At the HSE06@PBE level, Na3AsS4 (P-421c) shows a calculated lowest direct band-gap energy E_dir of 2.537 eV. According to DFT (PBEsol), BaGe₆N₈ (#44) has a calculated lowest direct band-gap energy E_dir of 3.226 eV. According to hybrid DFT (HSE06), ordered Al₀.₂₅In₀.₇₅As (#215) has a calculated lowest direct band-gap energy E_dir of 0.827 eV. According to PBE0@PBE, ordered Ge₀.₅Si₀.₅O₂ (#82) (-1% uniaxial deformation along [100]) has a calculated lowest direct band-gap energy E_dir of 7.371 eV.